Calculated properties

At the DFT-r2SCAN level, Ga7 Mg3 Mn2 (#15) shows a max. atomic-sphere spin moment ms of 2.92 Bohr magnetons and an energy change from the most favourable altermagnetic order to the most favourable competing order of -3.3 meV per magnetic atom. According to r²SCAN+rVV10 shifted to the HSE06 gap, C16H11BrCl2O2 (#2) has a refractive index n at 6° from [100] (λ = 589 nm) of 1.65, a n at 589 nm along the indicatrix axis 33° from the crystallographic c axis of 2.05 and a real part of the refractive index at 589 nm with the electric field 30° off the b axis of 2.15. According to DFT-r2SCAN, Na4 Si23 (#223) has a Si 3p orbital occupancy per atom of 2.9 and a barycentre of the filled part of the Si 3p band referenced to the Fermi energy of -4.50 eV. According to DFT-r2SCAN, RbK2OF (P21/m) has an E_f of -1.79 eV/atom. At the DFT-r2SCAN level, Bi4 Ir1 Pd2 (#12) shows an Ir-5d N(EF) per eV per Ir atom of 0.58, a Pd-4d N(EF) per eV per Pd atom of 0.23, a Bi-6s N(EF) per eV per Bi atom of 0.043 and a Bi-6p N(EF) per eV per Bi atom of 0.40. At the r²SCAN+rVV10 level, Ag2MnSbSe4 (Pmn21) shows a worst-axis ρ0λ of 536 ×10⁻¹⁶ Ω m² and a charge-current spin polarization Pj of 20 %. At the DFT-r2SCAN level, Ca3 Pb1 Pt3 Tl2 (#38) shows a Pb 6s orbital occupancy per atom of 1.7, a barycentre of the filled part of the Pb 6s band referenced to the Fermi energy of -8.86 eV, a Pb 6p orbital occupancy per atom of 2.9 and a barycentre of the filled part of the Pb 6p band referenced to the Fermi energy of -2.88 eV. At the r²SCAN+rVV10 level, Bi1 Te1 Zr2 (#14) shows a volume per atom of 25.4 Å3/atom. At the r²SCAN+rVV10 level, Sb1 Se4 Sr6 (#63) shows a DOS at EF of 0.020 per eV per atom. According to DFT-r2SCAN, Nb3N2 (R-3c) has a Nb-4d N(EF) per eV per Nb atom of 0.74 and a N-2p N(EF) per eV per N atom of 0.10. At the r²SCAN+rVV10 shifted to the HSE06 gap level, Rb2CeCl4F2 (C2/m) shows a static refractive index n(0) of 1.70, a high-frequency relative permittivity of 2.91, a 589 nm refractive index of 1.75, a static electronic birefringence of 0.119, a birefringence (λ = 589 nm) of 0.156 and an Abbe number Vd of 19. According to DFT-r2SCAN, In1 Ni2 Sn1 (#25) has a DOS at EF of 0.52 per eV per atom.